First-principles data

PBEsol with a finer k-mesh on r²SCAN+rVV10 geometries run on short-circuited Pt(110)/Hf0.5Zr0.5O2(001)/Pt(110) capacitor with a polar Pca2_1 film, 8 cation planes thick, ordered alloy, fcc Pt strained to fit the film, abrupt single-domain model, polarization counted from cubic fluorite, polarized from bottom to top, with one O moved from the film's outermost layer into the electrode at the top interface, one per 79 Å², neutral cell (remark: not checked against measurements; the electrode is strained by up to 5.7%; an electrode reconstructed; the defect is spread over several sites; includes a change in the film far from the defect; includes the electrode's rearranging; an unfinished lab check has two electrodes in the wrong order) finished: energy to move that O into the electrode = 2.95 eV
PBEsol on r²SCAN+rVV10 geometries run on CoSi2(001)/Pca2_1-Hf0.5Zr0.5O2(001)/CoSi2(001) junction in short circuit with Co termination of both electrodes, 8 cation planes thick, ordered alloy, fluorite-type CoSi2 strained to fit the film, abrupt single-domain model, polarization counted from cubic fluorite, polarized from bottom to top, with one O moved from the film's outermost layer into the electrode at the bottom interface, one per 53 Å², neutral cell (remark: not checked against measurements; the electrode is strained by up to 5.1%; an unfinished lab check has two electrodes in the wrong order) finished: energy to move that O into the electrode = 2.52 eV